Calculated properties

- Ca2SiB2O7 (P-42_1m, tetragonal): DFT-r2SCAN calculated band gap 6.60 eV
- K2LaIO6 (P-31c, trigonal): DFT-r2SCAN volume 18.1 Å³/atom